Calculated properties

CdSnP2 in P3m1 / PET-OMat-S (machine-learned potential) / volume: 26.6 Å³/atom